Computed values

[r2SCAN ΔSCF on r2SCAN+rVV10 geometries] amorphous InGaZnO₄ with 6.9 OH groups/nm², surface O atom (bonded to H and Ga, and to Si of the adsorbate; 1.1 Å below the adsorbate-free surface's top heavy atom) beside intact adsorbed SiH(NMe2)3, coverage 0.86 × 10¹⁴ cm⁻² (remark: its lab check passed, but had no case like this; one small patch, and a learned potential made the glass; the surface is metastable, as it has a lower form; at best metastable, as a reacted form is lower): BE(O 1s) relative to E_vac of the surface prior to adsorption (single-line experimental calibration) = 536.42 eV, O 1s CLS relative to the substrate component = 1.87 eV, initial-state contribution to the O 1s core-level shift relative to the substrate peak = 0.63 eV, relaxation contribution to the O 1s chemical shift with respect to the substrate peak = 1.24 eV
[PBEsol ΔSCF on r2SCAN+rVV10 geometries] bare α-Al2O3(0001), surface O atom (bonded to 5 Al; 2.1 Å below the adsorbate-free surface's top heavy atom; one of 3 alike) beside reacted GeCl4 (split into Cl3Ge (on Al and O) and Cl (on Al)), coverage 0.73 per nm² (remark: its lab check passed, but had no case like this; other products may be lower): BE(O 1s) relative to E_vac of the surface prior to adsorption (single-line experimental calibration) = 536.01 eV, O 1s CLS relative to the substrate component = 0.55 eV
[r2SCAN ΔSCF on r2SCAN+rVV10 geometries] hydroxylated bixbyite In₂O₃(111) surface with 3.4 bridging OH groups per nm², surface O atom (bonded to 4 In; 1.9 Å below the surface's top heavy atom; one of 9 alike): O 1s ionization potential (IP, relative to vacuum, aligned to one experimental line) = 534.00 eV, O 1s CLS relative to the substrate component = 0.13 eV, initial-state contribution to the O 1s core-level shift relative to the substrate peak = 0.20 eV, relaxation contribution to the O 1s chemical shift with respect to the substrate peak = -0.07 eV
[r2SCAN ΔSCF on r2SCAN+rVV10 geometries] Ru(0001)-p(2×2)-O (θ = 1/4, hcp sites), surface O atom (bonded to 3 Ru, and to Mo of the adsorbate; 0.2 Å above the adsorbate-free surface's top heavy atom) beside reacted Mo(C6H6)2 (split into C6H6Mo (on O and Ru) and C6H6 (with no bond to the surface)), coverage 0.99 × 10¹⁴ cm⁻² (remark: its lab check passed, but had no case like this; other products may be lower): BE(O 1s) relative to the Fermi edge with single-line experimental calibration = 530.72 eV
[PBEsol ΔSCF on r2SCAN+rVV10 geometries] dried amorphous SiO2, with strained, exposed Si and 1.4 free OH per nm², O atom (in C7H5CoO2; bonded to C) of reacted CoCp(CO)2 (inserted into a surface Si-O bond), coverage 0.69 per nm² (remark: its lab check passed, but had no case like this; one small patch, and a learned potential made the glass; the surface is metastable, as it has a lower form; other products may be lower): BE(O 1s) relative to E_vac of the surface prior to adsorption (single-line experimental calibration) = 537.28 eV, O 1s CLS relative to the substrate component = -0.90 eV
[r2SCAN ΔSCF on r2SCAN+rVV10 geometries] clean Rh(111) surface, O atom (bonded to O, and to 2 Rh of the surface) of intact adsorbed O2, coverage 1.01 × 10¹⁴ cm⁻²: BE(O 1s) relative to the Fermi edge with single-line experimental calibration = 531.20 eV
[PBEsol ΔSCF on r2SCAN+rVV10 geometries] hydroxylated monoclinic HfO2(-111), with 2.3 terminal OH and 2.3 bridging OH per nm², surface O atom (bonded to H and Hf, and to Si of the adsorbate; 0.6 Å above the adsorbate-free surface's top heavy atom) beside reacted SiMe3Cl (split into C3H9Si (on O) and Cl (on Hf)), coverage 0.76 per nm² (remark: its lab check passed, but had no case like this; other products may be lower): BE(O 1s) relative to E_vac of the surface prior to adsorption (single-line experimental calibration) = 538.13 eV, O 1s CLS relative to the substrate component = 2.78 eV
[PBEsol ΔSCF on r2SCAN+rVV10 geometries] hydroxylated bixbyite Y₂O₃(111) surface with 3.1 bridging OH groups per nm², surface O atom (bonded to H and 3 Y; level with the surface's top heavy atom; one of 3 alike) (remark: its lab check passed, but had no case like this): O 1s ionization potential (IP, relative to vacuum, aligned to one experimental line) = 535.34 eV, O 1s CLS relative to the substrate component = 2.20 eV
[PBEsol ΔSCF on r2SCAN+rVV10 geometries] clean Cu(111) surface, O atom (bonded to C, and to Cu of the surface) of intact adsorbed MeCHO, coverage 1.14 × 10¹⁴ cm⁻²: BE(O 1s) relative to the Fermi edge with single-line experimental calibration = 531.79 eV
[r2SCAN ΔSCF on r2SCAN+rVV10 geometries] hydroxylated β-Ga₂O₃(010) surface with 5.8 terminal and 5.8 bridging OH groups per nm², surface O atom (bonded to H and Ga, and to Hf of the adsorbate; accepting an H bond from O; 0.7 Å below the adsorbate-free surface's top heavy atom) beside the adsorbed product of the step O-H* + Hf(NMe2)4 → O-Hf(NMe2)3* + HNMe2, coverage 0.73 × 10¹⁴ cm⁻² (remark: its lab check passed, but had no case like this; the product may have lower forms): BE(O 1s) relative to E_vac of the surface prior to adsorption (single-line experimental calibration) = 536.37 eV, O 1s CLS relative to the substrate component = 0.63 eV, initial-state contribution to the O 1s core-level shift relative to the substrate peak = -0.01 eV, relaxation contribution to the O 1s chemical shift with respect to the substrate peak = 0.64 eV
[r2SCAN ΔSCF on r2SCAN+rVV10 geometries] clean Mo(110) surface, O atom (bonded to 3 Mo of the surface) of reacted MeSO3H (split into CH3OS (on Mo), O (on Mo) and OH (on Mo)), coverage 0.89 × 10¹⁴ cm⁻² (remark: its lab check passed, but had no case like this; other products may be lower): BE(O 1s) relative to the Fermi edge with single-line experimental calibration = 530.14 eV
[PBEsol ΔSCF on r2SCAN+rVV10 geometries] bare CoSi2(111), ending in a Si-Co-Si trilayer, O atom (in C2CoNO3; bonded to C; one of 2 alike) of reacted Co(CO)3(NO) (split into C2CoNO3 (on Co and Si) and CO (on Co)), coverage 0.91 per nm² (remark: its lab check passed, but had no case like this; other products may be lower): BE(O 1s) relative to the Fermi edge with single-line experimental calibration = 532.71 eV